Simulation summary

Crystal; Symmetry; Theory; Bulk modulus B [GPa]
ordered Mg0.2Hg0.4Zn0.4Se; C222_1; PET-OMat-S (machine-learned potential); 47